First-principles data

CsLaTi2O6 in Pm-3m, (210) surface by r2SCAN+rVV10 => E_surf 1.01 J/m²
LiTi2N3 in C2/m by HSE06 hybrid DFT => heat of formation -1.50 eV/atom
Ca3Sc4O9 in R3 by r2SCAN meta-GGA => net magnetization 0.00 μB per atom
Al15BiSb8As8 in C2 by HSEsol => net magnetization 0.00 μB per atom
PrNb3O9 in Pna21 by r2SCAN meta-GGA => K0 175 GPa
Bi6CdO4(PO4)4 in P-1 by r2SCAN meta-GGA => atomic volume 13.5 Å³ per atom
CdTe2 in Pa-3 by r2SCAN+rVV10 => heat of formation -0.30 eV/atom
Rb3W2O8 in C2/c by r2SCAN meta-GGA => rigidity modulus 9 GPa, Young's modulus E 23 GPa
MnPtSi in Pnma, (100)-oriented surface by r2SCAN meta-GGA => work function 4.25 eV
BaCu2SnS4 in P3121 by r2SCAN meta-GGA => net magnetization 0.00 μB per atom
Ni2SiP3 in R-3 by DFT-LDA => calculated density 5.04 g/cm³, energy relative to competing phases 121 meV atom⁻¹, total DOS at the Fermi energy 0.34 per eV per atom
Li2Mo3S4 in P1 by r2SCAN meta-GGA => K0 74 GPa
Mg2NiRhAs2 in P-4m2, (113) surface, no spin by r2SCAN meta-GGA => E_surf 0.84 J/m²
LaTiSbO6 in P2/c by r2SCAN meta-GGA => calculated density 5.48 g/cm³, energy relative to competing phases -29 meV atom⁻¹, atomization energy per atom 5.99 eV/atom
Ga3F8 in C2/m by DD-r2SCANH with spin-orbit coupling => calculated band gap 8.70 eV
BeSi2CN2 in Cmc21, start: r²SCAN by GW (G0W0 from r2SCAN) => calculated band gap 4.59 eV
YNiPt2 in P63/mmc by r2SCAN meta-GGA => K0 131 GPa
KHf20Ta6C24Se4 in Pm by r2SCAN meta-GGA => net magnetization 0.00 μB per atom
La3BiS3 in P213 by r2SCAN+rVV10 => rigidity modulus 25 GPa, Young's modulus E 66 GPa
Cu3PaSe4 in P-43m by r2SCAN+rVV10 => calculated density 6.23 g/cm³, energy relative to competing phases 297 meV atom⁻¹, atomization energy per atom 4.19 eV/atom
BaSr3Ti2O8 in P4mm by HSE06 hybrid DFT => calculated band gap 3.44 eV
La4Cu2O4(SO4)Se2 in Ccce by r2SCAN meta-GGA => calculated band gap 2.03 eV
Rb12BaY13SbS25 in R3 by r2SCAN meta-GGA => atomic volume 27.7 Å³ per atom
ZnMnF4 in P21/c by r2SCAN+U => maximum local magnetic moment 4.28 μB, μ0M 0.00 T, energy by which FM order is favored over the best competing order -7 meV per magnetic atom